DFT results

| Compound | Space group | Theory | Calculated smallest valence-to-conduction band gap at the same k-point [eV] |
|---|---|---|---|
| CsKMg2Sb2 | P4mm, tetragonal | r2SCAN meta-GGA | 1.530 |